DFT results

Compound & Case & Functional & Remark & Spin density integrated over the atom's Voronoi cell [electrons] \\
\hline
silicon & Zr in an interstitial position, charge 0, spin 1, about C3v symmetry, nucleus: Zr with 10 Si at 2.48 to 2.83 Å, part of the defect and with the most spin & PBEsol on HSE06 geometries & the ground state is unsure; not fully relaxed & 0.356 \\